{"formula": "otherwise H-covered Si(001)-2×1, with its top two layers of Ge", "case": "reaction Cl* + H* → HCl(g) (recombinative desorption; both atoms leave one Ge atom) with both atoms from the first of two neighbouring top atoms that aren't dimerised (GeH-Cl and GeH-H), periodic surface cell, 2.36 nm²", "xc": "ωB97M-V//r²SCAN+rVV10", "remark": "not checked against measurements", "net reaction energy to the desorbed, separated products [eV]": 1.51, "energy change of reaction up to the adsorbed products [eV]": 1.36, "product desorption energy [eV]": 0.16}
{"formula": "reaction Ni(iPr-amd)* + H* → Ni* + HiPr-amd* on Al/Ni-terminated NiAl(110)", "case": "HiPr-amd: N,N'-diisopropylacetamidine, iPr-amd: N,N'-diisopropylacetamidinate", "xc": "r²SCAN+rVV10//rev-vdW-DF2", "remark": "this method puts whole depositions too far uphill", "reaction energy for separately adsorbed reactants and products [eV]": 0.72}